First-principles data

supported Bi cluster (2 atoms) on clean TiO2(110) in the rutile structure, lowest form found, unreacted with the surface; rev-vdW-DF2 (remark: the same calculation in r2SCAN+rVV10 missed its lab check; depends on the slab's thickness); binding energy per atom against isolated adatoms (positive if bound) 0.83 eV; energy to detach one atom as an isolated adatom 1.66 eV; binding energy per atom against free atoms (positive if bound) 1.94 eV
F-43m GaSb containing 5.5×10²⁰ cm⁻³ of Zn_Ga defects (3.12% of Ga sites), periodic array of neutral dopants, at the undoped r2SCAN+rVV10 lattice, no spin-orbit coupling; LAK on r²SCAN geometries (remark: not checked against measurements); energy of the conduction valley at L relative to the band edge (undoped host) 0.126 eV; change on doping in the energy of the conduction valley at L relative to the band edge -0.013 eV; energy of the conduction valley at 0.81 of the way from Γ to X relative to the band edge (undoped host) 0.455 eV; change on doping in the energy of the conduction valley at 0.81 of the way from Γ to X relative to the band edge -0.015 eV
Si2N2O in #36, beryllium interstitial, in the lowest form on its migration path; DFT (PBEsol) (remark: a rival form or path lies close; not checked against measurements); relaxation volume (charge +2, Fermi level at the valence band top) -5.3 Å³; relaxation volume (charge +2, Fermi level at the conduction band bottom) 15.5 Å³
an extra Zn atom in amorphous Nb2O5, charge +2, mean over cells; r²SCAN+rVV10 on r²SCAN geometries (remark: not checked against measurements; a learned potential made the glass); barrier to migrate 10 Å from its lowest site 1.15 eV
H/Ge(111) at a coverage of one H on every top-layer Ge atom, etch step (*Ge)GeF3 + HCl(g) → *GeH + GeClF3(g) (HCl breaking the last Ge-Ge back bond; once the site has reacted with 2 HF), 1.25 nm² cell; r²SCAN+rVV10 (remark: not checked against measurements; may include the relief of strain in an etched pit); reaction energy (from the separated reactants to the separated products) 0.05 eV; reaction energy (from the separated reactants to the adsorbed products, before desorption) -0.28 eV; desorption energy of the gaseous product 0.33 eV
hydroxylated α-Al2O3(0001) slab carrying 15.3 bridging OH groups per square nanometer of surface, O atom (in C6H14O3V; bonded to C and V; accepting an H bond from O; one of 2 alike) of the adsorbed product of the step O-H* + VO(OiPr)3 → O-VO(OiPr)2* + iPrOH, coverage 0.73 per nm²; r²SCAN ΔSCF on r²SCAN+rVV10 geometries (remark: its lab check passed, but had no case like this; the product may have lower forms); core-level O 1s binding energy (from the vacuum level of the adsorbate-free surface, calibrated to one measured line) 536.00 eV; core-level O 1s binding-energy shift (relative to the substrate's own line) 1.76 eV; initial-state part of the O 1s shift (relative to the substrate's own line) 2.19 eV; final-state (screening) part of the O 1s shift (relative to the substrate's own line) -0.43 eV
H_O (one H on an O site) in amorphous In-W-Zn oxide with In:W:Zn = 3:1:2, 11 sampled sites that can trap electrons, Fermi level at the conduction band minimum; HSE06 (relaxed in HSE06) (remark: a learned potential made the glass; not checked against measurements; single trapped electrons weren't searched, and may be lower in hybrids); share of sites whose stable charge is +1 64 %; share of sites whose stable charge is -1 36 %
clean (-111) facet of m-HfO2, band of the Hf-N stretch of N bonded to two C and Hf (mixed with the torsion of CH3 bonded to N; one mode per cell) at the reacting site after the step SiMe2(NMe2)2 → SiMe2(NMe2)* + NMe2*, 1.3 nm² cell; r²SCAN+rVV10 (remark: the product may have lower forms); mean length of the stretching bonds 2.080 Å; Cartesian force constant between the bond's two atoms (along the bond) 12.4 eV/Å²
amorphous SiO2 capacitor with Mo(110) electrodes and 1.8 excess O atoms per nm², O atom (bonded to 2 Si at 1.62 Å with an angle of 126°; 3.4 Å from the defect's centre; 4.2 Å into the amorphous SiO2 from the electrode's outer plane) at interstitial F (1.7 Å into the amorphous SiO2 from the electrode's outer plane) in a stack; PBEsol ΔSCF on r²SCAN geometries (remark: atoms' shifts narrowly missed their lab check; one small model of the interface; the stack has a lower, rebuilt form); core-level O 1s binding-energy shift (relative to the same atom without the defect) -0.03 eV; initial-state part of the O 1s shift (relative to the same atom without the defect) -0.06 eV; final-state (screening) part of the O 1s shift (relative to the same atom without the defect) 0.03 eV
Si0.5Ge0.5(100)-(2×1) with one H per dimer atom and 3.3 Cl per nm² substituted for H, recoil ejection of SiCl from the surface, kick along the outward normal to the group SiCl as a whole, which has 2 Si-Si and 1 Si-Ge bonds to the surface and whose Si lies 2.00 Å below the highest atom, 1.22 nm² cell at 0 K, one trajectory after a recoil of 9.558 eV; r²SCAN molecular dynamics; rise of the SiCl (at 9.69 fs) 0.51 Å; rise of the SiCl (at 20.1 fs) 1.01 Å; rise of the SiCl (at 33.47 fs) 1.55 Å; rise of the SiCl (at 48.68 fs) 2.06 Å; rise of the SiCl (at 64.08 fs) 2.50 Å; rise of the SiCl (at 86.08 fs) 3.04 Å
Ni(cyclo[CCHCHCHCH]) adsorbed on Si-terminated NiSi2(111) precovered with 15.6 Ni per nm², 1.15 nm² cell; RPBE//rev-vdW-DF2 (remark: the same calculation in rev-vdW-DF2 missed its lab check on clean surfaces); formation energy (against Ni(s), CH4(g) and H2(g)) 7.02 eV
Al3Sc in Pm-3m, randomly placed Ru atoms on Al sites, 2.9 per 100 lattice sites, or 4% of the Al sites; r²SCAN on PBEsol geometries; density of states at the Fermi level 0.35 states/(eV atom)